| Formula | Symmetry | System | Theory | Remark | Result |
|---|---|---|---|---|---|
| interstitial H$_{2}$ molecule in a-InGaZnO of composition In:Ga:Zn = 3:1:2 | - | averaged over void-adjacent sites | DD-PBE0 | a learned potential made the glass; not checked against measurements | lowest reaction barrier for forming a metal–hydrogen bond and a hydroxyl from H$_{2}$ in a single step at charge 0 0.57 eV; lowest activation barrier ΔE‡ for single-step H$_{2}$ migration (charge 0) 0.95 eV |
| O vacancy near the interface of monoclinic HfO$_{2}$ with its (001) face on amorphous SiO$_{2}$ | - | site bonded to 2 Hf atoms, 0.8 Å on the monoclinic HfO$_{2}$ side of interface 2 | r2SCAN meta-GGA | one site in one model; shallow levels aren't counted | stable charge state with the Fermi level at the VBM of monoclinic HfO$_{2}$ 2 e; stable charge state for a Fermi level at the conduction band bottom of monoclinic HfO$_{2}$ -1 e |
| Mg + Cl system (two neutral atoms in free space) | - | lowest electronic state found, relative to the separated-atom limit | scalar-relativistic r2SCAN | not checked against measurements | V(r = 1.5 Å) 5.161 eV; V(r = 1.6 Å) 1.784 eV; V(r = 1.8 Å) -1.899 eV; V(r = 2 Å) -3.291 eV |
| gaseous Al(NCO)3 | - | name: tris(isocyanato)aluminium | ωB97X-D3(BJ) | - | distance between the central Al atom and a coordinating N atom 1.748 Å; N–Al–N angle 120 ° |
| Mg substituting for Si in a stack of amorphous SiO$_{2}$ sandwiched between Ru(0001) electrodes, with 1.1 nm⁻² of excess O | - | at interface 1, 2.8 Å from the electrode's outer plane, bonded to 4 O, 10.5×10¹³ per cm² | DFT (PBEsol) | one site in one model; not checked against measurements | formation energy at the electrode's Fermi level (against hcp Mg and Si) 0.70 eV |
| gaseous CHClI2 | - | name: chlorodiiodomethane | ωB97M-V//ωB97X-D3(BJ) | - | ΔE$_{relax}$ (cation, neutral geometry → rearranged cation geometry) -0.33 eV; anion ΔE$_{relax}$ (neutral geometry → loosely bound fragments) -0.93 eV |
| Si$_{0.75}$Ge$_{0.25}$(001)-(2×1) at the Si in-plane lattice parameter (ε = −1.0%), otherwise clean | - | reaction Cl* + H* → HCl(g) (recombinative desorption) at neighbouring atoms of two dimers in one row (Ge-Cl and Ge-H), lateral cell area of 2.36 nm² | rev-vdW-DF2//r2SCAN+rVV10 | r2SCAN+rVV10 missed its lab check on barriers; one random arrangement of the alloy; the saddle may be that of another motion | energy barrier 1.17 eV; ΔE‡_rev (adsorbed products) 0.14 eV; energetic span δE, max(E$_{j}$ − E$_{i}$) with state j after state i, desorption included 1.45 eV |
| fluorinated MgO(111), with 13.1 bridging F per nm² | - | surface F atom (bonded to 3 Mg; level with the surface's top heavy atom; one of 12 alike) | r2SCAN on r2SCAN+rVV10 geometries | - | Bader charge on F in the ground state -0.86 e; F Bader charge (core-hole state, incl. hole charge) -0.01 e |
| TS2 for HF-assisted Si–O hydrolysis of Si(OSiH$_{3}$)F$_{2}$-OSiH$_{3}$ (SiO$_{2}$ cluster model) in water | - | 3 further explicit waters, etchant at 1 mol/L, associative path; at this point: 2 H transfers | B3LYP-D4/C-PCM | - | interatomic distance r(Si-O) for the bond to the departing group 1.653 Å; abs(ν$_{imag}$) 104 cm^-1 |
| non-crystalline In–Ga–Zn oxide with [In]:[Ga]:[Zn] = 1:3:6 | - | Zn atom (with a share of the trapped electrons; neighbours O at 2.00, 2.11 and 2.21 Å; nearest metal Zn at 2.50 Å; 1.53 Å from the defect) at an O vacancy (charge 0; the missing O was bonded to 1 Ga and 3 Zn; nearest metals Zn at 1.5 Å, Zn at 1.6 Å, Zn at 1.9 Å, Ga at 2.6 Å and Zn at 3.1 Å) | r2SCAN meta-GGA | a learned potential made the glass; includes a lasting rearrangement of the glass | change in atomic-sphere s occupancy Δn$_{s}$ (same atom, with the defect minus without) 0.11 |
| Li2AgSn2 | I41/amd | r2SCAN structure | r2SCAN + Boltzmann transport with a constant mean free path | this method missed its lab check | ordinary R$_{H}$ at 295 K (H ∥ a, low-field limit, negative if electron-like) 8.39 ×10⁻¹⁰ m³/C; normal Hall coefficient at 295 K in a weak magnetic field parallel to c (negative for n-type conduction) 5.11 ×10⁻¹⁰ m³/C; orientationally averaged weak-field ordinary Hall coefficient at 295 K 7.30 ×10⁻¹⁰ m³/C |
| polar orthorhombic (Pca21) ZrO2 with Sr on 3.12% of the cation sites and compensating vacancies on 1.56% of the O sites | - | (111) film at +1% biaxial strain, one quasi-random Zr31SrO63 cell, uniform polarization reversal with oxygen crossing the cation planes, through Pbcm | r2SCAN+rVV10 | - | V/N$_{cation}$ at the transition state 33.96 Å3; theoretical electronic band gap (at the transition state) 3.81 eV |
| RuCl(CO)* ⟶ RuCl* + CO* dissociation on the mixed Ru/Si-terminated (110) facet of RuSi (CsCl type) | - | - | harmonic transition-state theory on RPBE//rev-vdW-DF2 | - | log10 of the forward rate coefficient in s⁻¹ at 200 °C 2.0; log10 of the forward rate coefficient in s⁻¹ at 300 °C 3.8; log10 of the forward rate coefficient in s⁻¹ at 400 °C 5.1; base-10 logarithm of the per-site reverse rate constant in s⁻¹ at 300 °C and unit coverages 4.3 |
| H + Cd system (two neutral atoms in free space) | - | lowest electronic state found, relative to the separated-atom limit | scalar-relativistic r2SCAN | not checked against measurements | V(r = 0.25 Å) 633.2 eV; V(r = 0.3 Å) 431.8 eV; V(r = 0.35 Å) 300.5 eV; V(r = 0.4 Å) 212.1 eV; V(r = 0.45 Å) 152.1 eV; V(r = 0.5 Å) 110.8 eV |
| rhodium interstitial in amorphous SiO$_{2}$ | - | charge: +1, configurational average over supercells | r2SCAN meta-GGA | a learned potential made the glass | Bader net charge q$_{B}$ of Rh at the initial site of the migration path 0.74 e; total magnetisation at the starting point of the migration path 2 μ_B; distance from Rh to its nearest atom at the start of migration 2.30 Å; E$_{strain}$ of the glass (initial state of migration) 0.42 eV |
| gas-phase dissociative ionization e⁻ + HfCpF2 → HfCpF + F⁺ + 2 e⁻ | - | - | PBE0-D3(BJ)//ωB97X-D3(BJ) | not checked against measurements | thermodynamic threshold (T = 0 K) 24.11 eV |